DFT results

| crystal | space group | theory | energy relative to the composition-weighted average of AsNbO₄ and PNbO₄ in their Pna21 forms [meV atom⁻¹] |
|---|---|---|---|
| As₃PNb₄O₁₆ | No. 1 | PBEsol | -3.413 |